According to r2SCAN, a (010)-oriented CuAu₅ surface in Amm2 (4.3 Å thin film) has an average distance from each atom to its closest neighbor of 2.691 Å, a z_max − z_min of the slab's atomic positions of 2.878 Å and a shortest interatomic distance of 2.380 Å.
According to PBEsol, a Se_Hg× center in Zn₂HgSe₂Te in P3m1 (24-atom supercell, referenced to the pure elements) has a defect formation energy of 1.72 eV.
Measurements on GeO2 (P42/mnm) find a band gap of 4.68 eV (rutile). At the DD-RSH-CAM level, rutile GeO2 in P42/mnm shows a computed widest band gap in the vicinity of the Fermi level of 5.427 eV and a computed energy separation between the highest filled and lowest empty states of 5.427 eV.
At the LDA level, ordered LiBr₀.₅I₀.₅ in I4̄2d shows a harmonic mean of the directional hole effective masses of 1.313 mₑ, a GH of 5.09 GPa, an E_VRH of 14.07 GPa, an elastic constant C11 of 23.36 GPa and an elastic constant C12 of 17.69 GPa.
At the PBEsol level, a neutral P vacancy in Fr2GeP2 in Ibam (30-atom cell) shows a net spin magnetisation per cell of 1 Bohr magnetons and a maximum site-projected spin moment of 0.124 Bohr magnetons.
At the PET-OMat-S (machine-learned potential) level, a (001)-oriented Ni₂Co surface in I4₁/amd (5.2 Å thin film) shows a surface energy γ of 2.63 J m-2.
According to PBEsol+DMFT, MnGaSi in I4/mmm has a largest screened d-shell local moment in the paramagnetic phase of 0.299 Bohr magnetons and a largest instantaneous d-electron local moment of 1.817 Bohr magnetons.
According to r2SCAN, a Cᵢ× center in Co₂IrTi₃ in P4/mmm (24-atom supercell, referenced to the pure elements) (remark: doubtful: it includes the strain energy of another functional's geometry) has a defect formation energy of 0.16 eV.
According to sX-LDA, Cd2Al3InO8 in R-3m (remark: doubtful: it includes the strain energy of another functional's geometry) has an enthalpy of mixing ΔH_mix from the Fd3̄m end members CdIn₂O₄ and CdAl₂O₄ of 24.16 meV/atom.
At the r2SCAN level, a V_Cu× center (9-fold site) in AlCu₃La₃ in P2₁/m (28-atom host supercell) (remark: doubtful: the result may have an error that comes from the set-up or the analysis) shows an avg. 1NN radial relaxation around the defect (+ outward, − inward) of 0.190 Å.
At the r2SCAN level, ordered Al₂Se₀.₅S₁.₅Te in Cm shows an isotropic aggregate VS of 2.557 km/s and a Debye temperature from elastic wave velocities of 282.3 K.
At the r2SCAN+D4 level, ordered Cd₀.₅Zn₀.₅Se₀.₈₇₅Te₀.₁₂₅ in Pm shows a computed widest band gap in the vicinity of the Fermi level of 1.093 eV and a computed energy separation between the highest filled and lowest empty states of 1.093 eV.
At the r2SCAN level, In2TeS5 in P1 shows a ΔEf of -0.39 eV per atom.
At the PBEsol level, NbAuAl in P63/mmc (remark: without LO-TO splitting) shows an ω_max(Γ) of 334 cm^-1.
At the r2SCAN level, a (100)-oriented BiIn₂Ti₅ surface in I4/mmm (8.4 Å thin film) shows an electronic density of states near the Fermi level (within about 0.2 eV) of 0.984 states/eV per atom.
According to PBEsol, Fe₂TmSi₂ in I4/mmm has a magnetic moment of 0.50 μB per atom.
At the r2SCAN level, a (112̄0)-oriented Cu₃Co surface in P6̄m2 (3.7 Å thin film) shows a WF of 4.45 eV.
At the r2SCAN+D3(BJ) level, a S_N center (site 1 of 6) in ordered In₀.₆₂₅Al₀.₃₇₅N in Pm (1 out of 16) shows an energy of substitution of 1.05 eV.
At the PET-OMat-S (machine-learned potential) level, ordered AuCuAl₁.₅In₀.₅Te₄ in C2 shows a ΔEf of -0.30 eV per atom.
According to HSEsol, a (111) slab of Al₂Ir₆B (roughly 9 angstroms thick, using the ordered phase's crystallographic axes, outermost aluminum atoms replaced by indium) has a WF of 5.22 eV.
At the PBEsol level, a (010) film of GdSi (about 8 Å thick, with Zr for the outermost Gd) shows a WF of 4.18 eV.
According to rMS-RPBEl, a neutral Li interstitial in LiCrS2 in C2/m (32-atom cell) (remark: doubtful) has a net spin magnetisation per cell of 0.362 Bohr magnetons and a maximum site-projected spin moment of 2.843 Bohr magnetons.
According to SevenNet-l3i5 (machine-learned potential), Nb₂Sr₂O₇ in Cmcm has a ΔEf of -2.85 eV per atom.
According to r2SCAN, AlSr in Cmcm has an electronic density of states near the Fermi level (within about 0.4 eV) of 0.692 states/eV per atom.